When an O atom (of a hydroxyl; neighbours In at 2.18 Å (which has 6 O), In at 2.23 Å (6 O), In at 2.30 Å (5 O); H at 0.994 Å; 0.99 Å from the defect) at interstitial H (charge -1; as a hydroxyl; nearest metals In at 2.7 Å, In at 2.7 Å, In at 2.7 Å, In at 2.8 Å and In at 2.9 Å) in a-InGaO (In:Ga = 3:1) is calculated with LAK on r2SCAN geometries (remark: such values missed their lab check; a learned potential made the glass; it may ionize in a larger cell; metals trap two of the electrons, and in HSE06 such forms are almost never as stable as charge +1), the quadrupole coupling C_Q of ¹⁷O is -4.50 MHz and the field-gradient asymmetry η is 0.28. We ran r2SCAN with semicore states on an O atom (bonded to 4 In at 2.11 to 2.22 Å) in amorphous In-Ga oxide (In:Ga = 1:1) (defect-free, quenched sample 3) (remark: such values missed their lab check; a learned potential made the glass) and found that its quadrupole coupling C_Q of ¹⁷O is 2.45 MHz. When an O atom (bonded to 3 In; 3.02 Å from the defect) at an O vacancy holding two H (charge 0; as two H on metals; the missing O was bonded to 1 In, 1 Ga and 1 Zn; nearest metals Zn at 1.9 Å, Ga at 1.9 Å, In at 2.3 Å, Zn at 3.4 Å and Zn at 3.5 Å) in amorphous oxide with a metal composition of In:Ga:Zn = 5:1:6 is calculated with HSE06 on r2SCAN geometries (remark: such values missed their lab check; a learned potential made the glass), the quadrupole coupling C_Q of ¹⁷O is 3.66 MHz. We ran HSE06 on r2SCAN geometries on an O atom (bonded to 1 In and 2 Ga at 1.83 to 2.11 Å) in amorphous InGaZnO4 (cooled at 3 K/ps) (defect-free, quenched sample 8) (remark: such values missed their lab check; a learned potential made the glass; the sign means little, as η is near 1) and found that its quadrupole coupling C_Q of ¹⁷O is -4.11 MHz. When an O atom (neighbours Ga at 1.78 Å (which has 4 O), Ga at 1.81 Å (4 O); 3.04 Å from the defect) at an O vacancy holding one H (charge -1; as H on metal; the missing O was bonded to 3 Ga; nearest metals Ga at 1.1 Å, Ga at 1.6 Å, Ga at 2.5 Å, Ga at 3.1 Å and Ga at 3.4 Å) in amorphous Ga2O3 is calculated with LAK on r2SCAN geometries (remark: such values missed their lab check; a learned potential made the glass; metals trap two of the electrons, and in HSE06 such forms are almost never as stable as charge +1; the sign means little, as η is near 1), the quadrupole coupling C_Q of ¹⁷O is 4.94 MHz and the field-gradient asymmetry η is 0.94. When an O atom (bonded to 2 In and 2 Zn at 1.93 to 2.45 Å) in amorphous oxide with a metal composition of In:Ga:Zn = 1:1:2 (melt-quench model no. 6, without defects) is calculated with HSE06 on r2SCAN geometries (remark: such values missed their lab check; a learned potential made the glass), the quadrupole coupling C_Q of ¹⁷O is -3.65 MHz. We ran HSE06 on r2SCAN geometries on an O atom (bonded to 2 In and 2 Zn; 3.56 Å from the defect) at interstitial H (charge -1; as a hydroxyl; nearest metals In at 2.6 Å, In at 2.6 Å, Zn at 2.7 Å, Zn at 2.8 Å and Zn at 3.0 Å) in amorphous oxide with a metal composition of In:Ga:Zn = 2:1:2 (remark: such values missed their lab check; a learned potential made the glass; it may ionize in a larger cell; metals trap two of the electrons, and in HSE06 such forms are almost never as stable as charge +1; includes a lasting rearrangement of the glass) and found that its quadrupole coupling C_Q of ¹⁷O is -3.59 MHz. We ran r²SCAN on an O atom (bonded to 2 In and 2 Zn at 1.98 to 2.23 Å) in amorphous oxide with a metal composition of In:Ga:Zn = 2:1:1 (melt-quench model no. 2, without defects) (remark: such values missed their lab check; a learned potential made the glass) and found that its quadrupole coupling C_Q of ¹⁷O is -1.86 MHz and its field-gradient asymmetry η is 0.84. When an O atom (bonded to 2 Ga and 2 Zn; 3.10 Å from the defect) at an O vacancy (charge 0; the missing O was bonded to 2 Ga and 1 Zn; nearest metals Ga at 1.5 Å, Ga at 1.6 Å, Zn at 2.0 Å, Zn at 2.7 Å and Zn at 3.6 Å) in a-GaZnO (Ga:Zn = 1:2) is calculated with r²SCAN (remark: such values missed their lab check; a learned potential made the glass), the quadrupole coupling C_Q of ¹⁷O is 2.41 MHz and the field-gradient asymmetry η is 0.08. We ran LAK on r2SCAN geometries on an O atom (bonded to 3 In at 2.10 to 2.13 Å) in In2O3 with an amorphous structure (melt-quench model no. 4, without defects) (remark: such values missed their lab check; a learned potential made the glass) and found that its quadrupole coupling C_Q of ¹⁷O is 4.41 MHz. When an O atom (bonded to 1 In and 2 Ga; to 2 In and 2 Ga without the defect; 2.70 Å from the defect) at interstitial H (charge -1; as a hydroxyl; nearest metals Ga at 2.3 Å, In at 2.5 Å, Ga at 2.6 Å, In at 2.8 Å and Ga at 2.9 Å) in amorphous oxide with a metal composition of In:Ga:Zn = 1:2:1 is calculated with r²SCAN (remark: such values missed their lab check; a learned potential made the glass; it may ionize in a larger cell; metals trap two of the electrons, and in HSE06 such forms are almost never as stable as charge +1; includes a lasting rearrangement of the glass), the quadrupole coupling C_Q of ¹⁷O is 4.97 MHz and the field-gradient asymmetry η is 0.33. We ran r²SCAN on an O atom (bonded to 1 In, 1 Ga and 1 Zn; 2.70 Å from the defect) at an O vacancy holding one H (charge +1; as H on metal; the missing O was bonded to 2 Ga and 1 Zn; nearest metals Ga at 2.0 Å, Ga at 2.0 Å, Zn at 2.9 Å, Ga at 3.2 Å and Ga at 3.3 Å) in amorphous oxide with a metal composition of In:Ga:Zn = 1:3:2 (remark: such values missed their lab check; a learned potential made the glass) and found that its quadrupole coupling C_Q of ¹⁷O is 5.19 MHz and its field-gradient asymmetry η is 0.23. When an O atom (bonded to 2 In and 1 Zn; to 1 In and 3 Zn without the defect; 2.18 Å from the defect) at an O vacancy (charge +2; the missing O was bonded to 3 In; nearest metals In at 2.1 Å, In at 2.3 Å, In at 2.9 Å, Zn at 2.9 Å and Zn at 3.1 Å) in amorphous In-Zn oxide (In:Zn = 1:5) is calculated with r²SCAN (remark: such values missed their lab check; a learned potential made the glass; includes a lasting rearrangement of the glass), the quadrupole coupling C_Q of ¹⁷O is 5.26 MHz and the field-gradient asymmetry η is 0.15. When an O atom (bonded to 4 Zn; 2.90 Å from the defect) at interstitial H (charge -1; as H on metal; nearest metals Zn at 1.7 Å, Zn at 1.7 Å, In at 2.6 Å, Zn at 2.8 Å and Zn at 3.0 Å) in a-InZnO (In:Zn = 1:3) is calculated with HSE06 on r2SCAN geometries (remark: such values missed their lab check; a learned potential made the glass; usually not the lowest form at this charge; includes a lasting rearrangement of the glass), the quadrupole coupling C_Q of ¹⁷O is 1.28 MHz. We ran r²SCAN on an O atom (bonded to 1 Ga and 2 Zn; 3.66 Å from the defect) at an O vacancy (charge 0; the missing O was bonded to 1 Ga and 2 Zn; nearest metals Zn at 1.3 Å, Ga at 1.8 Å, Zn at 2.8 Å, Ga at 3.0 Å and Zn at 3.1 Å) in a-GaZnO (Ga:Zn = 2:1) (remark: such values missed their lab check; a learned potential made the glass; includes a lasting rearrangement of the glass) and found that its quadrupole coupling C_Q of ¹⁷O is 5.74 MHz and its field-gradient asymmetry η is 0.10. When an O atom (bonded to 2 In and 1 Zn; to 3 In and 1 Zn without the defect; 3.31 Å from the defect) at an O vacancy holding two H (charge +2; as one H on metal and a hydroxyl; the missing O was bonded to 1 In, 1 Ga and 2 Zn; nearest metals Zn at 1.7 Å, Ga at 2.0 Å, Zn at 2.1 Å, In at 3.0 Å and Ga at 3.4 Å) in amorphous In-Ga-Zn oxide (In:Ga:Zn = 3:1:2) is calculated with LAK on r2SCAN geometries (remark: such values missed their lab check; a learned potential made the glass; includes a lasting rearrangement of the glass), the quadrupole coupling C_Q of ¹⁷O is 3.68 MHz. When an O atom (bonded to 2 In, 1 Ga and 1 Zn at 1.82 to 2.37 Å) in amorphous oxide with a metal composition of In:Ga:Zn = 2:2:1 (melt-quench model no. 2, without defects) is calculated with HSE06 on r2SCAN geometries (remark: such values missed their lab check; a learned potential made the glass), the quadrupole coupling C_Q of ¹⁷O is 2.81 MHz. We ran HSE06 on r2SCAN geometries on an O atom (bonded to 2 In, 1 Ga and 1 Zn; to 2 In and 1 Ga without the defect; 2.76 Å from the defect) at an O vacancy (charge 0; the missing O was bonded to 3 In and 1 Zn; nearest metals In at 1.8 Å, Zn at 1.8 Å, In at 2.5 Å, In at 3.1 Å and Zn at 3.6 Å) in amorphous oxide with a metal composition of In:Ga:Zn = 4:2:3 (remark: such values missed their lab check; a learned potential made the glass) and found that its quadrupole coupling C_Q of ¹⁷O is 2.98 MHz. When an O atom (bonded to 3 In and 1 Zn at 1.99 to 2.63 Å) in amorphous oxide with a metal composition of In:Ga:Zn = 10:1:1 (melt-quench model no. 4, without defects) is calculated with LAK on r2SCAN geometries (remark: such values missed their lab check; a learned potential made the glass), the quadrupole coupling C_Q of ¹⁷O is 3.27 MHz. When an O atom (bonded to 2 In and 2 Zn; 3.21 Å from the defect) at interstitial H (charge +1; as a hydroxyl; nearest metals Zn at 2.5 Å, In at 2.6 Å, Ga at 2.7 Å, In at 2.8 Å and Zn at 2.9 Å) in amorphous oxide with a metal composition of In:Ga:Zn = 1:1:4 is calculated with LAK on r2SCAN geometries (remark: such values missed their lab check; a learned potential made the glass), the quadrupole coupling C_Q of ¹⁷O is -1.54 MHz. When an O atom (bonded to 3 Ga; 3.20 Å from the defect) at interstitial H (charge -1; as a hydroxyl; nearest metals Ga at 2.3 Å, Zn at 2.8 Å, Ga at 3.0 Å, Ga at 3.1 Å and Ga at 3.1 Å) in a-GaZnO (Ga:Zn = 5:1) is calculated with LAK on r2SCAN geometries (remark: such values missed their lab check; a learned potential made the glass; metals trap two of the electrons, and in HSE06 such forms are almost never as stable as charge +1), the quadrupole coupling C_Q of ¹⁷O is 4.77 MHz. We ran LAK on r2SCAN geometries on an O atom (bonded to 3 In; to 4 In without the defect; 1.36 Å from the defect) at interstitial H (charge +1; as a hydroxyl; nearest metals In at 2.6 Å, In at 2.6 Å, In at 2.7 Å, In at 2.8 Å and In at 2.8 Å) in a-InZnO (In:Zn = 1:1) (remark: such values missed their lab check; a learned potential made the glass; includes a lasting rearrangement of the glass) and found that its quadrupole coupling C_Q of ¹⁷O is -3.35 MHz. We ran HSE06 on r2SCAN geometries on an O atom (bonded to 2 In and 2 Ga; 3.82 Å from the defect) at interstitial H (charge +1; as a hydroxyl; nearest metals Zn at 2.4 Å, Zn at 2.4 Å, In at 2.6 Å, Zn at 2.8 Å and Zn at 2.9 Å) in amorphous oxide with a metal composition of In:Ga:Zn = 3:1:1 (remark: such values missed their lab check; a learned potential made the glass) and found that its quadrupole coupling C_Q of ¹⁷O is 3.82 MHz.